Computed values

r2SCAN+U run on hexagonal barium iron tungsten oxide (Ba3Fe2WO9) (space group P6_3mc) finished: CBM effective mass = 4.60 m_0
r2SCAN+U+rVV10 run on monoclinic cesium lithium manganese chloride (Cs2LiMnCl6) (space group C2/m) finished: CBM effective mass = 4.00 m_0
r2SCAN+rVV10 run on rhombohedral ordered GeTe0.75Se0.25 (space group R3m) finished: CBM effective mass = 0.34 m_0
r²SCAN run on trigonal sodium barium lanthanum hydride (NaBaLaH6) (space group P3) finished: CBM effective mass = 0.96 m_0
r2SCAN+U+rVV10 run on Cu3NiBr8 (space group C2/m) finished: CBM effective mass = 5.90 m_0
r2SCAN+U run on tetragonal FeMgO10Si4 (space group P4/ncc) finished: CBM effective mass = 40.00 m_0
r2SCAN+rVV10 run on PrHoH2Br4 (space group P-6m2) finished: CBM effective mass = 2.90 m_0
r2SCAN+rVV10 run on C7H8O5 (space group C2/c) finished: CBM effective mass = 6.00 m_0
r2SCAN+rVV10 run on monoclinic lithium strontium thorium selenide (Li2SrThSe4) (space group P2/m) finished: CBM effective mass = 0.71 m_0
r2SCAN+U run on LiMnGe2O6 (space group C2/c) finished: CBM effective mass = 1.30 m_0
r2SCAN+rVV10 run on orthorhombic rubidium gadolinium beryllium sulfide (RbGdBeS3) (space group Cmcm) finished: CBM effective mass = 0.86 m_0
r2SCAN+rVV10 run on trigonal barium europium iodide (BaEu2I6) (space group P-31m) finished: CBM effective mass = 0.69 m_0